DFT results

Compound & Symmetry & System & Functional & LDA equilibrium volume [Å³/atom] & E$_{form}$ calculated within the LDA [eV atom⁻¹] \\
\hline
ThSnF$_{6}$ & P3 & compare: mixture & LDA & 15.70 & -3.605 \\